Calculated properties

| Formula | System | Functional | Remark | Iridium–hydrogen bond length [Å] | Minimum Ir–Ir bond length [Å] | Longest Ir–Ir bond length [Å] |
|---|---|---|---|---|---|---|
| clean Ir(111) | surface Ir atom (bonded to H and 9 Ir; level with the adsorbate-free surface's top heavy atom; one of 2 alike) beside reacted SiH3Cl (split into ClSi (on Ir) and 3 × H (on Ir)), at a coverage of 0.98/nm² | r2SCAN+rVV10 | other products may be lower | 1.92 | 2.64 | 2.78 |